filled skutterudite Ru4PrSb12 by DFT-r2SCAN => field gradient's asymmetry (Sb) 0.42, quadrupole coupling size (Sb) 250 MHz, highest NQR line (Sb) 72.6 MHz
rhombohedral Bi2PbTe2Se2 (#166) by r2SCAN+rVV10 => field gradient's asymmetry (Te) 0.00, field gradient Vzz (Se) 2.10 ×10²¹ V/m², field gradient's asymmetry (Se) 0.00
tetragonal Rh2CaSi2 (#139) by DFT-r2SCAN => field gradient's asymmetry (Si) 0.00
trigonal CdMgPbBr6 (#163) by r2SCAN+rVV10 => field gradient's asymmetry (Br) 0.54, quadrupole coupling size (Br) 142 MHz, highest NQR line (Br) 74.2 MHz
cubic Ru4BaP12 (#204) by DFT-r2SCAN => field gradient's asymmetry (P) 0.84
cubic Bi3Ba4NaO12 (#229) by DFT-r2SCAN => field gradient's asymmetry (Bi) 0.00, quadrupole coupling size (Bi) 575 MHz, highest NQR line (Bi) 95.9 MHz
trigonal Be2EuP2 (#164) by DFT-r2SCAN => field gradient's asymmetry (P) 0.00
tetragonal Al2Ir2CoTi2Li (#115) by DFT-r2SCAN => field gradient's asymmetry (Co) 0.00, quadrupole coupling size (Co) 0.663 MHz, highest NQR line (Co) 0.142 MHz, field gradient Vzz (Al) 0.19 ×10²¹ V/m², field gradient's asymmetry (Al) 0.73, quadrupole coupling size (Al) 0.676 MHz